Calculated properties

tetragonal La$_6$ZnSnC$_2$ [P4/mmm] was studied in SevenNet-l3i5 (machine-learned potential) (remark: without LO-TO splitting), where its top optical phonon equals 338 cm-1.
Within PET-OMat-S (machine-learned potential), hexagonal InGaAlP$_3$ [P6$_3$mc] (remark: without LO-TO splitting) is found to have a top optical phonon of 436 cm-1.